First-principles data

| compound | system | functional | remark | result |
|---|---|---|---|---|
| elementary step Mo(CO)₄* + * → Mo(CO)₃* + CO* on Si-terminated Mo₃Si(110) | - | r²SCAN+rVV10//rev-vdW-DF2 | this method puts whole depositions too far uphill | energy of reaction with all species adsorbed separately -0.82 eV |
| reaction SiH₃SiH₂* → SiH₃* + SiH₂* on Si-terminated IrSi(011) (axes b < a < c) | - | r²SCAN+rVV10//rev-vdW-DF2 | not checked against measurements; an adsorbate has partly split | energy of reaction with all species adsorbed separately -0.84 eV |
| porous organosilicate glass (SiCOH) with two methyl groups to three Si (modelled as Si27C18O45H54) | reaction Si-O + HF → Si-F + H-O of one molecule with one Si-O bond, mean over 3 typical bonds | r²SCAN on r²SCAN+rVV10 geometries | the same calculation in r2SCAN+rVV10 missed its lab check on reaction energies; the glass is a bond-switching model | energy of the product minus that of the free molecule plus the empty glass -0.20 eV |
| elementary step CCHCHC* → 2CHC* on the Ni(111) surface | - | rev-vdW-DF2 | not checked against measurements | energy of reaction with all species adsorbed separately 0.29 eV |
| reaction CH₃NC(CH₃)NCHO* + O* → CH₃NC(CH₃)NCO* + OH* on the Cu(111) surface | - | r²SCAN+rVV10//rev-vdW-DF2 | not checked against measurements | energy of reaction with all species adsorbed separately 0.16 eV |
| SiClF₂(ads) → SiClF(ads) + F(ads) on Si-terminated Mo₅Si₃(110) | - | optB88-vdW//rev-vdW-DF2 | not checked against measurements | energy of reaction with all species adsorbed separately 0.13 eV |
| TaF₄(ads) → TaF₃(ads) + F(ads) on Al-terminated Al₃Ta(110) | - | RPBE//rev-vdW-DF2 | this method puts whole depositions too far uphill | energy of reaction with all species adsorbed separately 0.22 eV |
| reaction SiCl* + H* → HCl* + Si* on Mo/Si-terminated tetragonal MoSi2(110) | - | r²SCAN+rVV10//rev-vdW-DF2 | not checked against measurements | energy of reaction with all species adsorbed separately 0.81 eV |
| amorphous Al₂O₃ surface bearing 7.2 OH groups per nm² | reaction O-H* + Mo(MeCp)(CO)2(NO) → O-Mo(CO)2(NO)* + MeCpH (Mo(MeCp)(CO)2(NO) = dicarbonyl(methylcyclopentadienyl)(nitrosyl)molybdenum) at a full inhibitor layer of (dimethylamino)trimethylsilane (bound by SiMe3(NMe2) + H* → SiC3H9* + C2H7N; 2.7 per nm²), less one molecule per cell,, 1.11 nm² cell | HSE06-D3(BJ)//r²SCAN+rVV10 | not checked against measurements; one patch of a glass that a learned potential made; the slab has a lower form | reaction energy from the separated reactants to the adsorbed products 0.29 eV; ΔE_rxn (separated reactants → separated products) 0.94 eV |
| CH₂CNC* fragmentation step giving CH₂C* + CN* on an Rh(111) slab | - | optB88-vdW//rev-vdW-DF2 | not checked against measurements | energy of reaction with all species adsorbed separately -0.47 eV |
| dissociation of adsorbed CH₃C(CH₂)(CH₃)N into adsorbed CH₃C(CH₂)CH₃ and N on Mo(111) | - | r²SCAN+rVV10//rev-vdW-DF2 | not checked against measurements | energy of reaction with all species adsorbed separately -0.61 eV |
| surface reaction CH₃CH₂CH₃* → CH₃CH₂CH₂* + H* on the Si-terminated PtSi(011) surface (axes b < a < c) | - | r²SCAN+rVV10//rev-vdW-DF2 | not checked against measurements | energy of reaction with all species adsorbed separately -1.36 eV |
| splitting of adsorbed CO into adsorbed carbon and adsorbed O on Si-terminated NbSi₂(101̄2) | - | RPBE//rev-vdW-DF2 | not checked against measurements; the surface itself rearranges | energy of reaction with all species adsorbed separately -0.53 eV |
| clean Co(0001) | reaction BuPO3H2 → C4H10O3P* + H* (by C-H scission; BuPO3H2 = butylphosphonic acid), 1.47 nm² cell | rev-vdW-DF2//r²SCAN+rVV10 | not checked against measurements | reaction energy from the separated reactants to the adsorbed products -0.88 eV |
| B2(a) → 2 B(a) step on a RuAl(100) slab with Al termination | - | optB88-vdW//rev-vdW-DF2 | not checked against measurements | energy of reaction with all species adsorbed separately 1.30 eV |
| reaction CH₂CH(O)CHCH* + O* → CH₂CH(O)CHC* + OH* on the Ir(111) surface | - | r²SCAN+rVV10//rev-vdW-DF2 | not checked against measurements | energy of reaction with all species adsorbed separately -0.15 eV |